Simulation summary

* onefold-coordinated O atom bonded to a single Si near the interface of amorphous SiO2 on monolayer MoS2, a-SiO2 side of interface 2, d = 2.4 Å: HSE06+D3(BJ) (remark: one site in one model; this method missed its lab check) thermodynamic charge transition level ε(0/-1) relative to the valence band maximum of monolayer MoS2 0.58 eV
* an O dangling bond (backed by two Hf) near the interface of amorphous HfO2 on monolayer MoS2, 1.4 Å into the amorphous HfO2 from interface 2: r2SCAN+rVV10 (remark: one site in one model; one charge is only metastable; the same calculation in HSE06 missed its lab check) thermodynamic charge transition level ε(+1/0) relative to the valence band maximum of monolayer MoS2 -0.27 eV